Task: estimate the PBEsol ΔSCF on r2SCAN+rVV10 geometries result for a Hf atom (in C6H16HfN2; bonded to 2 N, and to 3 O of the surface) of the adsorbed product of the step O-H* + O-Hf(NEtMe)3* → (O)2Hf(NEtMe)2* + HNEtMe (earlier: Hf(NEtMe)4 binds at O-H and loses NEtMe as HNEtMe) on monoclinic ZrO2(001) hydroxylated to 7.5 bridged OH groups/nm² (surface coverage 0.93 nm⁻²) (remark: its lab check passed, but had no case like this; its calibration, in a metal, may not carry over; the product may have lower forms; less sure for a transition metal in a compound).
Answer: core-level Hf 4f7/2 binding energy (from the vacuum level of the adsorbate-free surface, calibrated to one measured line) 20.35 eV

Task: estimate the r2SCAN+rVV10 result for HF-covered rutile SnO2(110) (2.3 HF/nm², initially bare) (1.29 nm² surface cell) (remark: sensitive to the slab's thickness).
Answer: mean Bader charge before the modification (surface O bonded to 1 H of the added atoms) -1.22 e, mean Bader charge after the modification (surface O bonded to 1 H of the added atoms) -1.26 e, mean length of the intact back bonds to Sn before the modification (surface O bonded to 1 H of the added atoms) 1.978 Å and mean length of the intact back bonds to Sn after the modification (surface O bonded to 1 H of the added atoms) 2.104 Å

Q: What does rev-vdW-DF2 give for the cleavage of SiHCl3* into SiCl3* and H* on the (111) face of Ni/Si-terminated NiSi predosed with 1.9 Me-amd per square nanometre (1.54 nm² cell, Me-amd: N,N'-dimethylacetamidinate) (remark: the layer rearranges into a higher form than its reference, and a lower one may exist; the search may have missed a lower arrangement of the layer)?
A: The Si-H distance in the transition state (breaking bond) is 1.55 Å, the magnitude of the transition state's imaginary frequency (rigid slab) is 94 cm-1, the net Bader charge on the adsorbate in the transition state is -0.25 e and the zero-point correction to the forward barrier is -0.05 eV.

Task: estimate the DD-PBE0 on r2SCAN geometries result for interstitial Li in amorphous GeS2 (in charge state 0, mean value across supercells) (remark: not checked against measurements; a learned potential made the glass; charge or spin leaves the guest in some cells; the guest binds to a flaw of the glass in some cells; the glass settles at the lowest site, which raises the barrier).
Answer: barrier to migrate 10 Å from its lowest site 0.62 eV

Q: What does RPBE//rev-vdW-DF2 give for the reaction Ru(tmm)(CO)3* → Ru(CO)3* + tmm* on Al-terminated RuAl(100) precovered with 16.1 H per nm² (1.61 nm² cell, tmm: trimethylenemethane) (remark: DFT didn't follow the whole path; the clean surface's value is doubtful; it binds differently on the clean surface)?
A: The energy of the transition state less that on the clean surface, both relative to the gas is -0.27 eV.

Task: estimate the HSE06-D3(BJ)//r2SCAN+rVV10 with a CCSD(T) cluster correction result for the etch step (*O)3SiCl + HF(g) + NH3(g) → (*O)2SiClF + *OH + NH3(g) (HF breaking the Si-O back bond, with NH3 as the proton's relay) on α-cristobalite SiO2(101) with a surface Cl concentration of 4.9 × 10¹⁴ atoms/cm² (1.63 nm² surface cell) (remark: not checked against measurements).
Answer: co-adsorption energy of both molecules before reaction (negative if bound) -0.81 eV, reaction energy (from the separated reactants to the separated products) 0.25 eV and reaction energy (from the separated reactants to the adsorbed products, before desorption) -0.31 eV

Q: What does rev-vdW-DF2 give for the reaction Ta((CH3)3CN)(N(CH3)2)3(NH3)* → Ta((CH3)3CN)(HN(CH3)2)(N(CH3)2)2(NH2)* on N-terminated ε-TaN(10-11) (remark: this method missed its lab check; a pose with a barely broken bond is lower; further bonds break past the saddle)?
A: The activation barrier from the adsorbed reactant is 0.99 eV.

Q: What does PBEsol ΔSCF on r2SCAN+rVV10 geometries give for an Al atom (bonded to 3 N, and to O of the surface) of intact adsorbed Al(NMe2)3 on hydroxylated monoclinic HfO2(-111), with 2.3 terminal OH and 2.3 bridging OH per nm² (coverage 0.76 per nm²) (remark: not checked against measurements)?
A: The core-level Al 2p3/2 binding-energy shift (relative to Al bonded to 3 N in gaseous Al(NMe2)3) is -0.42 eV.